First-principles data

trigonal ordered AlAs0.5Sb0.5 [P3m1, trigonal] by r2SCAN -> electron band mass 0.13 m₀
tetragonal BaSr2Sn3O9 [P4/mmm, tetragonal] by HSE06@PBE -> calculated band gap 2.93 eV
NaLiGe2 [C2/c] by PBE (remark: doubtful: the gap is so narrow that the bands may be inverted) -> directional harmonic mean hole mass ⟨1/m_h*⟩⁻¹ 0.801 m₀
cubic Te [Pm-3m, cubic] by PBE+SOC -> density of states N(E) averaged over approximately E_F ± 0.2 eV 0.579 states/eV per atom, Fermi velocity averaged over the Fermi surface 14.27 10⁵ m/s